p(2×2) buckled-dimer model of the bare Si₀.₅Ge₀.₅(100) surface, one impact of a neutral 50 eV Ar atom, 0° incidence, aimed 0.1 Å from the midpoint of the widest opening between the uppermost atoms, line of flight 0.51 Å from a Ge atom lying 2.9 Å beneath the top and 1.52 Å from another Ge atom lying 4.3 Å beneath the top, T_slab = 0 K, at the force maximum on the projectile | r2SCAN molecular dynamics (remark: the slab is thin for this impact; one trajectory, not a mean) | projectile depth coordinate measured from the host's highest atom (positive into the solid) 1.84 Å
Si(100)-2×1 fully covered by Cl-Si-Si-Cl dimers, one impact of a neutral 25 eV He atom, incident along the surface normal, aim point 0.1 Å from the topmost Si, trajectory 0.75 Å from Cl (1.9 Å above the top) and 0.10 Å from a top Si, T = 0 K, depth measured down from the topmost host atom (negative above) | r2SCAN molecular dynamics (remark: one trajectory, not a mean) | depth z of the projectile 61.6 fs into the simulation -3.35 Å
MgO(100) surface without adsorbates, one impact of a neutral 25 eV H atom, normal incidence, on a line 1.09 Å from O and 1.11 Å from Mg, both at the top, slab at 0 K, depth measured down from the highest host atom, negative above it | r2SCAN molecular dynamics (remark: the slab is thin for this impact; one trajectory, not a mean) | depth z of the projectile 5.8 fs into the simulation 0.64 Å | depth z of the projectile 6.7 fs into the simulation 1.23 Å | depth z of the projectile 13.2 fs into the simulation 3.33 Å | depth z of the projectile 18.4 fs into the simulation 4.56 Å | depth z of the projectile 20.2 fs into the simulation 5.42 Å | depth z of the projectile 27.8 fs into the simulation 9.65 Å
bare (100) face of Cu, one impact of a neutral 25 eV Ar atom, θi = 0° from the normal, aim point 0.1 Å off the topmost Cu, impact parameter b = 0.10 Å (top Cu) and 1.69 Å (Cu, 1.8 Å deep), T_slab = 0 K, depth = 0 at the topmost host atom, positive downward | r2SCAN molecular dynamics (remark: one trajectory, not a mean) | depth z of the projectile 1.2 fs into the simulation -3.97 Å | depth z of the projectile 7.1 fs into the simulation -3.32 Å | depth z of the projectile 13 fs into the simulation -2.67 Å | depth z of the projectile 19 fs into the simulation -2.02 Å | depth z of the projectile 25.5 fs into the simulation -1.39 Å | depth z of the projectile 27 fs into the simulation -1.29 Å